First-principles data

Formula  Symmetry  System  Method  Remark  Result
gas-phase dissociative electron attachment e⁻ + Cu(nacnac)(CO) → Cu(CO) + nacnac⁻  -  nacnac: N,N'-dimethyl-2,4-pentanediiminato  ωB97M-V//ωB97X-D3(BJ)  not checked against measurements  thermodynamic energy threshold E_thr at 0 K 2.69 eV
adsorbed CH3O layer on N-terminated ε-phase TaN(10-11)  -  1.12 nm² cell  optB88-vdW//rev-vdW-DF2  not checked against measurements  integral formation energy per adsorbate at 8.9 nm⁻² coverage, vs. CH4(g), H2O(g) and H2(g) -0.64 eV; integral formation energy per adsorbate at 10.7 nm⁻² coverage, vs. CH4(g), H2O(g) and H2(g) -0.33 eV
CH3C(CH3)O on the mixed silicon/titanium-terminated Ti5Si3 (0001) surface  -  -  optB88-vdW//rev-vdW-DF2  the same calculation in rev-vdW-DF2 missed its lab check; the program warned about an electronic state  adsorption energy ΔE_ads (exothermic negative) -2.76 eV; formation energy E_f with respect to gaseous CH4, H2O and H2 0.06 eV
the gas-phase ion-pair formation e⁻ + ZnMe(SMe) → ZnMe⁺ + SMe⁻ + e⁻  -  -  PBE0-D3(BJ)//ωB97X-D3(BJ)  not checked against measurements  thermodynamic energy threshold E_thr at 0 K 8.92 eV
the gas-phase reaction [ZnMeBr]2 → 2 ZnMeBr  -  -  PBE0-D3(BJ)  not checked against measurements  Δ_dissH(298 K) 62.5 kJ/mol; entropy of reaction at 298 K and 1 bar 113 J/(mol K)
Al(C2H5)3* + RhCl(CO)2* -> Al(C2H5)3Cl* + Rh(CO)2* on Al/Rh-terminated RhAl (110)  -  -  optB88-vdW//rev-vdW-DF2  the same calculation in rev-vdW-DF2 missed its lab check; a lower path, on which other bonds change too, may exist  activation energy relative to the separately adsorbed reactants 0.31 eV
a-InGaZnO4 (6.9 OH/nm²)  -  surface O atom (bonded to Ga, and to Zr of the adsorbate; 0.5 Å below the adsorbate-free surface's top heavy atom) beside the adsorbed product of the step O-Zr(NEtMe)3* + H2O → O-Zr(NEtMe)2(OH)* + HNEtMe (earlier: Zr(NEtMe)4 binds at O-H and loses NEtMe as HNEtMe), coverage 0.86 per nm²  r2SCAN on r2SCAN+rVV10 geometries  one small patch, and a learned potential made the glass; the surface is metastable, as it has a lower form; the product may have lower forms  Bader effective charge of oxygen in the ground state -1.25 e; Bader atomic charge q(O) in the core-hole final state, hole charge counted -0.75 e
clean TiN(100) slab  -  surface Ti atom (bonded to 5 N, and to Cl of the adsorbate; level with the adsorbate-free surface's top heavy atom; one of 2 alike) beside the adsorbed product of the step MoO2Cl2 → MoO2Cl* + Cl*, coverage 0.86 per nm²  r2SCAN ΔSCF on r2SCAN+rVV10 geometries  its lab check passed, but had no case like this; its calibration, in a metal, may not carry over; the product may have lower forms  Ti 2p3/2 XPS peak position on a Fermi-referenced binding-energy scale calibrated with one measured line 455.01 eV
aqueous Ta-O scission with HCl as the etching species (TaO(OH)2-OTaO(OH)2 cluster for Ta2O5)  -  3 further explicit waters, etchant at 1 mol/L, its parts already together, a path on which the metal first binds the new group  ωB97M-V/C-PCM//B3LYP-D4  this method missed its lab check; rough, as its top isn't a saddle; the metal has fewer neighbors than in many solids, so may react far more easily than its film; the metal may hold too few waters; ωB97M-V's barriers on metals are below measured ones; forms with a further bridge, which can be much lower, were left out  activation free energy at 25 °C (largest rise from the reactants or any earlier minimum) 44.3 kJ/mol; log₁₀(k_TST/s⁻¹) per bond (25 °C, [preassociated etchant] = 1 M) 5.0
the aqueous cleavage of the Ge-F bond of [GeF4-F]⁻ by water  -  3 further explicit waters, in pure water, associative path  r2SCAN-D4/SMD//B3LYP-D4  this method missed its lab check; the change with temperature is unreliable  log10 k (Eyring, per bond, k in s⁻¹, 80 °C, pure water) 3.7; log10 k (Eyring, per bond, k in s⁻¹, 160 °C, pure water) 5.3
adsorbate-free GaAs(001) with the c(4×4)α structure  -  neutral C atom on As's site, 1.28 nm² cell  rev-vdW-DF2//r2SCAN+rVV10  r2SCAN+rVV10 missed its lab check; may include the trapping of the dopant's carrier  segregation energy from the eighth atomic layer to the sixth atomic layer (negative if favourable) 0.01 eV
antiparallel BL SnS2 in the AbC AcB → AbC BaC sliding transition  -  at -4% biaxial strain, sites lettered from the bottom, anions in capitals  DFT (LDA)  not checked against measurements  cell parameter a (kept at the isolated-layer value, including the applied strain) 3.474 Å; change in the electrostatic potential rise from the vacuum below to the vacuum above -8.6 mV; magnitude of ΔP_2D/2 on switching (out-of-plane dipole per unit area) 0.038 pC/m; energy barrier to lateral sliding of the layers 16.04 meV per unit cell; sliding energy barrier per unit area 1.535 meV/Å^2; critical shear stress for interlayer sliding 392 MPa
layered hexagonal AlN, held flat, with Ge substituted on 18.8% of cation sites and 6.25% of cation sites left vacant for charge compensation  -  stress-free, one quasi-random Al36Ge9N48 cell  r2SCAN+rVV10  -  average Bader charge of Al 2.53 e; average Bader charge of Ge 2.15 e; average Bader charge of N -2.30 e
θ-Al2O3  C2/m  vacancy of Al, charge 0, spin 3/2, on the Al site with 4 O at a mean 1.77 Å, about C2 symmetry, nucleus: Al with 6 O at 1.82 to 1.95 Å, part of the defect, 3.58 Å from the atom with the most spin  PBEsol on HSE06 geometries  the ground state is unsure; the isotropic part lacks core polarization  ²⁷Al Fermi contact coupling A_iso -6.98 MHz; ²⁷Al anisotropic hyperfine constant b (A∥ = a + 2b) 0.23 MHz
the gas-phase oxidative addition RhCl(CO)2 + SiH2Cl2 → RhH(SiHCl2)Cl(CO)2  -  -  ωB97M-V//ωB97X-D3(BJ)  this method missed its lab check on transition metals' reaction enthalpies  enthalpy change from reactants to products at 298 K -96.2 kJ/mol; reaction Gibbs energy ΔrG at 100 °C and 1 bar -32.8 kJ/mol; reaction Gibbs energy ΔrG at 200 °C and 1 bar -14.9 kJ/mol; reaction Gibbs energy ΔrG at 300 °C and 1 bar 2.9 kJ/mol; reaction Gibbs energy ΔrG at 400 °C and 1 bar 20.7 kJ/mol
Al3Ni  Pnma  hop of a host Al atom into an adjacent Al vacancy, 2.78 Å jump with fractional vector 0.16, 0.19, 0.45, from the 4c Al site to the 8d Al site  RPBE + a wind-force scattering model  the same calculation in r2SCAN missed its lab check; its sign is often wrong in transition metals  wind effective charge–resistivity product K for current along the hop direction (negative if the atom is pushed with the electrons) -134 micro-ohm cm
monoclinic HfO2  P21/c  Mo on Hf's site, charge -3, spin 1/2, about C1 symmetry, nucleus: O with 3 Hf at 2.09 to 2.19 Å and 1 Mo at 2.17 Å, 2.17 Å from the atom with the most spin  PBEsol on HSE06 geometries  this charge is never the stable one  ¹⁷O hyperfine coupling (Axx + Ayy + Azz)/3 2.84 MHz; ¹⁷O anisotropic HFCC A_aniso (A∥ = A_iso + 2A_aniso) -3.66 MHz; CQ(¹⁷O) -1.59 MHz; net spin within the atom's Voronoi cell 0.040 electrons
HF attack on cluster-modeled low-k organosilicate (Si(OH)F2-CH3) in water with Si-C bond rupture  -  3 further explicit waters, etchant at 1 mol/L, associative path  ωB97M-V/C-PCM//B3LYP-D4  this method missed its lab check; the change with temperature is unreliable  log10 of the per-bond transition state theory rate in s⁻¹ at 80 °C in 1 M etchant -11.5
Al2O3/Al0.25Ga0.75N(0001) stack  -  Al atom (bonded to 5 O at 1.77 to 1.99 Å; 2.1 Å from the defect's centre; 1.9 Å into the amorphous Al2O3 from the interface at the Ga face (0001) of Al0.25Ga0.75N) at an O vacancy (charge +2; 0.8 Å into the amorphous Al2O3 from the interface at the Ga face (0001) of Al0.25Ga0.75N) in a stack  DFT-HSE06  one small model of the interface; the glass has partly ordered  q_IAO(Al) in the ground state 1.33 e
vapor-phase elimination of atomic Br from MnBr2 to give MnBr  -  -  ωB97M-V//ωB97X-D3(BJ)  not checked against measurements  bond dissociation energy at 0 K 3.94 eV
alpha-quartz SiO2(0001) bearing 9.7 geminal silanol groups per square nanometer  -  Cl atom (bonded to Al; accepting an H bond from O) of intact adsorbed AlMe2Cl, coverage 0.70 per nm²  HSE06 ΔSCF on r2SCAN+rVV10 geometries  its lab check passed, but had no case like this  Cl 2p3/2 binding energy (referenced to the vacuum level of the adsorbate-free surface, calibrated to one measured line) 204.22 eV
amorphous indium zinc oxide with an atomic In:Zn ratio of 1:1  -  O atom (bonded to 3 In; to 3 In and 1 Zn without the defect; 2.93 Å from the defect) at interstitial H (charge +1; as a hydroxyl; nearest metals Zn at 2.4 Å, In at 2.5 Å, Zn at 2.6 Å, In at 2.6 Å and In at 2.7 Å)  HSE06 on r2SCAN geometries  such values missed their lab check; a learned potential made the glass  C_Q(¹⁷O) 4.37 MHz
the gas-phase reaction ReH(CO)5 → Re(CO)5 + H  -  -  a collision-limit estimate on PBE0-D3(BJ)  not checked against measurements  upper-limit estimate of log10(k∞ / s⁻¹) at T = 200 °C -15.6; upper-limit estimate of log10(k∞ / s⁻¹) at T = 300 °C -10.0; upper-limit estimate of log10(k∞ / s⁻¹) at T = 400 °C -6.0
adsorbed NH2 on the (111) surface of iridium  -  1.03 nm² cell  rev-vdW-DF2  lies above a mixture of thinner and denser layers in rev-vdW-DF2  Φ at 12.6 adsorbates per nm² 3.73 eV; mean Bader charge per adsorbate at 12.6 per nm² -0.29 e; Φ at 13.6 adsorbates per nm² 3.68 eV; mean Bader charge per adsorbate at 13.6 per nm² -0.28 e
bare Ru(0001) surface  -  reaction [CHO2]* + Ru(tmm)(CO)3 → [CHO2]Ru(tmm)(CO)2* + CO (Ru(tmm)(CO)3 = tricarbonyl(trimethylenemethane)ruthenium) at a full inhibitor layer of HCOOH (bound by HCOOH → CHO2* + ½ H2; 7.6 per nm²), 1.57 nm² cell  rev-vdW-DF2//r2SCAN+rVV10  not checked against measurements; an unconfirmed saddle  transition-state energy referenced to the reactants at infinite separation 1.87 eV; ETS − EIS, with the adsorbed state as initial state (IS) 2.37 eV
P replacing one Ni atom in the topmost atomic layer of the Ni-terminated (100) surface of δ-Ni2Si  -  axes b < a < c  BEEF-vdW on rescaled rev-vdW-DF2 geometries  the same calculation in rev-vdW-DF2 missed its lab check on pure metals; metastable, as the impurity lies lower away from the site  E_seg (vs. equivalent site 4.4 Å deep, negative when this site is preferred) -2.38 eV
Pd3In  Pm-3m  (001) top surface, current along [100], single crystal with fully diffuse surfaces  r2SCAN + a Boltzmann size-effect model  not checked against measurements; its bulk resistivity comes from a calculation that missed its lab check  thin-film resistivity at 295 K and 5 nm thickness 21.9 micro-ohm cm; thin-film resistivity at 295 K and 10 nm thickness 16.1 micro-ohm cm; thin-film resistivity at 295 K and 20 nm thickness 12.9 micro-ohm cm
an interstitial O2 molecule in amorphous In-Ga-Zn oxide (In:Ga:Zn = 5:1:3)  -  at a site beside a void where it rests at charge 0 as a triplet O2 molecule, with O bonded to Zn at 2.47 Å, In at 2.64 Å, and O bonded to Zn at 2.40 Å, Fermi level at the conduction band minimum, against O2 gas  DD-PBE0  a learned potential made the glass; not checked against measurements, and a related check on crystals missed; without dispersion; one site in one model  formation energy in charge state 0 1.85 eV; formation energy in charge state -2 -0.17 eV
WSi2  -  step along [3-31] on the (110) surface, C11b structure, unreconstructed, one layer high, from the vicinal (2 1 -3) surface with terraces 3.4 Å wide  LDA on rescaled PBEsol geometries  such dipoles came out smaller than the few measured ones  step dipole moment per repeat unit (positive when it reduces the work function) 0.027 D
single Cu adatom on the Cu_0.75Sn_0.25 surface alloy on Cu(111) (alloyed in the top layer only)  -  -  RPBE  not checked against measurements; the added element's arrangement is assumed  activation energy for adatom hopping along the easiest direction 0.337 eV; surface exchange barrier 0.820 eV
Hf(NEtMe)4 adsorbed on bare Mo(110)  -  coverage 0.65 per nm², intact  r2SCAN+rVV10  this method missed its lab check  adsorbate binding energy Eb (more negative = stronger binding) -3.73 eV
amorphous Ga-Zn oxide (Ga:Zn = 2:1)  -  O atom (bonded to 3 Ga; 3.75 Å from the defect) at interstitial H (charge +1; as a hydroxyl; nearest metals Zn at 2.2 Å, Zn at 2.4 Å, Zn at 2.5 Å, Ga at 2.7 Å and Zn at 2.9 Å)  HSE06 on r2SCAN geometries  such values missed their lab check; a learned potential made the glass  C_Q(¹⁷O) 5.87 MHz